crystal  system  method  remark  SD of E_form over sites (charge state +1) [eV]
substitutional fluorine impurity (F_O) in low-density (4.75 g cm⁻³) amorphous InGaZnO4  Fermi level at the conduction band minimum, against ½F2 and ½O2  DFT (r2SCAN)  a learned potential made the glass; not checked against measurements  0.27